Computed values

PBEsol ΔSCF on r2SCAN+rVV10 geometries run on α-cristobalite SiO2 (101) with silanol number α_OH = 4.9 nm⁻² (single silanols), C atom (in a molecule with no bond to the surface; bonded to H, N and 2 C; one of 2 alike) of intact adsorbed SiH3(NiPr2), adsorbate coverage of 0.61 per nm² (remark: its lab check passed, but had no case like this) finished: core-level C 1s binding energy (from the vacuum level of the adsorbate-free surface, calibrated to one measured line) = 291.47 eV
harmonic transition-state theory on RPBE//rev-vdW-DF2 run on elementary step Ru(CO)2* → Ru(CO)* + CO* on Ru(0001) at an N precoverage of 3.9 nm⁻², cell cross-section 1.02 nm^2 (remark: the barrier may be too high, as the path starts above the reactants' lowest state; the search may have missed a lower arrangement of the layer) finished: log10 of the forward rate constant in s⁻¹ (200 °C) = 4.2, log10 of the forward rate constant in s⁻¹ (300 °C) = 5.6, log10 of the forward rate constant in s⁻¹ (400 °C) = 6.6, log10 of the backward rate constant in s⁻¹ (300 °C, per site at unit coverages) = 7.7
r2SCAN+rVV10 run on monoclinic (P21/c) ZrO2 with Mg on 3.12% of the cation sites and compensating vacancies on 1.56% of the O sites, clamped to the polar phase's (111) plane at -1% biaxial strain, in its own lowest orientation, one quasi-random Zr31MgO63 cell (remark: the monoclinic phase is strongly distorted) finished: density = 5.731 g/cm³, effective polar phonon frequency = 293 cm-1
PBE0-D3(BJ)//ωB97X-D3(BJ) run on gas-phase dissociative ionization e⁻ + LaH(OMe)2 → La(OMe)2 + H⁺ + 2 e⁻ (remark: not checked against measurements) finished: thermochemical threshold energy at 0 K = 16.28 eV
ωB97M-V//ωB97X-D3(BJ) run on gaseous CCl2I, name: dichloroiodomethyl radical finished: C 2p share of the orbital emptied by vertical ionization = 47 %, Cl 3p share of the orbital emptied by vertical ionization = 28 %, I 5p share of the orbital emptied by vertical ionization = 17 %, share of the orbital emptied by vertical ionization that lies outside the free atoms' occupied shells = 5 %, root-mean-square radius of the orbital emptied by vertical ionization = 1.8 Å
PBEsol run on pseudomorphic Ti/Nb(110) (remark: the same calculation in r2SCAN+rVV10 missed its lab check on wetting) finished: energy per atom to add monolayer 1 from the unstrained bulk metal (negative if it wets) = -0.09 eV, energy per atom to add monolayer 2 from the unstrained bulk metal = -0.01 eV, energy per atom to add monolayer 3 from the unstrained bulk metal = 0.07 eV, change in surface energy from the first monolayer, against the bulk metal = -0.19 J/m², binding energy per atom of the first monolayer against free atoms (positive if bound) = 5.91 eV, energy per atom to bury the first monolayer under the substrate's top layer = 0.15 eV
r2SCAN with HSE06 band edges run on monoclinic HfO2, point defect P_O, Wyckoff 4e, neighbour shell 3 × Hf + 1 × O, d_avg = 2.19 Å (remark: the host's gap may be too narrow; this method missed its lab check) finished: transition level above valence band (+3/+1) = 2.76 eV, transition level below conduction band (+3/+1) = 2.92 eV, transition level above valence band (+1/-1) = 3.38 eV, transition level below conduction band (+1/-1) = 2.31 eV
r²SCAN run on cubic Ag [Fm-3m], free-standing 0.46 nm diameter [100] nanowire, 4 atoms per unit cell (remark: not checked against measurements) finished: excess energy over the bulk crystal (0 K) = 1.190 eV/atom, excess energy per nominal surface area (0 K) = 1.28 J/m²